PET-OMAD-S (machine-learned potential) gives the (100) surface of Ga4AlSb5 (I-4m2) (8.7 Å film) a surface energy of 0.53 J/m².
HSE gives rhombohedral CoCuS₂ (112̄0) (R3̄m, rhombohedral) (14.9 Å film) (remark: doubtful: it includes the strain energy of another functional's geometry) a surface energy of 0.86 J/m².
HSE predicts that the (001) surface of Sc5S2 (C2/c) (6.2 Å film) (remark: doubtful: it includes the strain energy of another functional's geometry) has a surface energy of 1.27 J/m².
DFT-LDA gives cubic Al₃V₂ (001) (P4₁32, cubic) (10.0 Å film) (remark: doubtful: it includes the strain energy of another functional's geometry) a surface energy of 1.98 J/m².
r²SCAN predicts that tetragonal C₂CoSc (100) (P4/nmm, tetragonal) (8.3 Å film) has a surface energy of 2.38 J/m².
r²SCAN predicts that hexagonal Ga₃Ge₂La₃Pd (101̄0) (P6̄2m, hexagonal) (18.8 Å film) has a surface energy of 0.84 J/m².
HSE gives a (010)-oriented surface of monoclinic hafnium dioxide (HfO₂) (C2/m, monoclinic) (11.8 Å film) a surface energy of 1.57 J/m².
r2SCAN-L gives rhombohedral Al₄CuNi₂ (112̄0) (R3̄m, rhombohedral) (10.1 Å film) (remark: doubtful: it includes the strain energy of another functional's geometry) a surface energy of 1.44 J/m².
r2SCAN+D3(BJ)-ATM gives orthorhombic As₄CuGe₃ (110) (Pmn2₁, orthorhombic) (10.4 Å film) (remark: doubtful: it includes the strain energy of another functional's geometry) a surface energy of 0.57 J/m².
MACE-MPA-0 (machine-learned potential) predicts that tetragonal Ru₃W (100) (I4/mmm, tetragonal) (3.8 Å film) has a surface energy of 2.81 J/m².
optB86b-vdW gives the (001) surface of LaZn2In (Pmma) (23.0 Å film) (remark: doubtful: it includes the strain energy of another functional's geometry) a surface energy of 0.79 J/m².
GGA-PBEsol gives the (10-10) surface of MgCuSb (P63mc) (7.5 Å film) a surface energy of 1.00 J/m².
r²SCAN gives tetragonal BaGe₃Zn (100) (I4mm, tetragonal) (9.4 Å film) a surface energy of 0.53 J/m².
r2SCAN+rVV10 gives hexagonal Rh₃V (0001) (P6₃/mmc, hexagonal) (12.8 Å film) a surface energy of 2.90 J/m².
GGA-PBEsol gives the (110) surface of M-YTaO4 (C2/c) (9.5 Å film) a surface energy of 1.14 J/m².
r²SCAN gives the (010) surface of SrCaHgAs2 (Cmc21) (17.0 Å film) a surface energy of 0.78 J/m².
HISS+SOC gives tetragonal MoNiPdPt (110) (P4mm, tetragonal) (3.8 Å film) (remark: doubtful: it includes the strain energy of another functional's geometry) a surface energy of 2.29 J/m².
vdW-DF-cx gives tetragonal AgAlSe₄Zn₂ (100) (I4̄2m, tetragonal) (11.5 Å film) (remark: doubtful: it includes the strain energy of another functional's geometry) a surface energy of 0.82 J/m².
r²SCAN gives orthorhombic Cs₂Pd₃S₄ (110) (Fmmm, orthorhombic) (8.1 Å film) a surface energy of 0.85 J/m².
HSE predicts that hexagonal BaKSb (112̄0) (P6₃/mmc, hexagonal) (8.9 Å film) has a surface energy of 0.43 J/m².
r2SCAN+rVV10+SOC predicts that trigonal Pb₂SSnTe₂ (112̄0) (P3m1, trigonal) (6.6 Å film) has a surface energy of 0.47 J/m².
r²SCAN predicts that monoclinic Ta₂TiW₄ (001) (C2/m, monoclinic) (14.2 Å film) has a surface energy of 3.58 J/m².
GGA-PBEsol predicts that monoclinic Cu₂In₂MgS₅ (010) (Cm, monoclinic) (7.9 Å film) has a surface energy of 0.53 J/m².
HSE predicts that the (101) surface of Sc5ZrIn4 (P4/mmm) (9.7 Å film) (remark: doubtful: it includes the strain energy of another functional's geometry) has a surface energy of 1.36 J/m².
PET-OMat-S (machine-learned potential) predicts that rhombohedral Cr₂HfN₄V (112̄0) (R3m, rhombohedral) (4.5 Å film) has a surface energy of 2.07 J/m².
GGA-PBEsol gives the (100) surface of Pb3S2Se (Immm) (4.2 Å film) a surface energy of 0.27 J/m².
vdW-DF gives trigonal GaY₃Zn₂ (101̄0) (P3̄m1, trigonal) (8.6 Å film) (remark: doubtful: it includes the strain energy of another functional's geometry) a surface energy of 1.25 J/m².
GGA-PBEsol gives the (100) surface of TiAgAl2 (I-4m2) (5.8 Å film) a surface energy of 1.75 J/m².
r2SCAN+rVV10 predicts that α-PbO2-type titania (110) (7.0 Å film) has a surface energy of 1.23 J/m². In the lab, TiO2 (rutile, P42/mnm) shows a mean surface energy of 2.2 J/m² (anhydrous surface).
GGA-PBEsol predicts that the (100) surface of BaMgGaSn2 (I-4m2) (4.7 Å film) has a surface energy of 0.68 J/m².
GGA-PBEsol gives the (10-11) surface of V5Co8 (R-3m) (7.8 Å film) (remark: doubtful: the cells may be in different spin or electronic states, so their differences needn't come from the stated change) a surface energy of 3.11 J/m².
BEEF-vdW gives rhombohedral AuMg₄PtRh₂ (101̄0) (R3̄m, rhombohedral) (6.4 Å film) (remark: doubtful: it includes the strain energy of another functional's geometry) a surface energy of 1.51 J/m².